Simulation summary

Al3PAsSb [Cm, monoclinic]
functional: GGA-PBE
calculated band gap Eg: 0.90 eV